Crystal & Space group & System & Theory & Remark & Surface energy per unit area [J m⁻²] \\
\hline
rhombohedral CuSiAsS(11-20) surface & R3m & t_film = 3.8 Å & HSE06 & doubtful: it includes the strain energy of another functional's geometry & 0.47 \\
orthorhombic TiV3(001) surface & Cmcm & t_film = 6.3 Å & HSEsol & doubtful: it includes the strain energy of another functional's geometry & 2.54 \\